* Cu2SiO3 [Cmc21]: r²SCAN (remark: doubtful) electron effective mass 1.03 electron masses
* monoclinic Ba₂CaSnSe₂S₂ [P2/m]: r²SCAN electron effective mass 0.45 electron masses
* rhombohedral ordered Al₀.₇₅Ga₀.₂₅Sb₀.₇₅P₀.₂₅ [R3m]: r²SCAN electron effective mass 0.15 electron masses
* monoclinic CaY₄Se₇ [Cm]: mBEEF electron effective mass 0.58 electron masses